DFT results

Pb<sub>2</sub>GeS<sub>3</sub> (#164), under biaxial strain of +1.2% in the (0001) plane
functional: DFT (PBE)
strain energy per atom: 1.876 meV/atom
avg. in-plane stress (+ = tension): 1.021 GPa

TiSnSe<sub>4</sub> (#156), under biaxial strain of +1% in the (0001) plane
functional: PBE+D3(BJ)
strain energy per atom: 1.242 meV/atom
avg. in-plane stress (+ = tension): 0.912 GPa

CsAgF<sub>3</sub> (#140), (001) plane strained biaxially by +2.4%, remaining dimensions unchanged
functional: CHGNet 0.3.0 (machine-learned potential)
strain energy per atom: 1.287 meV/atom
avg. in-plane stress (+ = tension): 0.516 GPa

Ba<sub>2</sub>BiTaO<sub>6</sub> (#25), under biaxial strain of +4.5% in the (100) plane
functional: vdW-DF2
strain energy per atom: 27.86 meV/atom
avg. in-plane stress (+ = tension): 4.829 GPa